DFT results

Crystal, Space group, System, Method, Remark, Surface energy [J/m2]
MgHg3Te4, R3m, "(11-20) surface, 4.6 Å film", PBEsol+D3(BJ), doubtful: it includes the strain energy of another functional's geometry, 0.47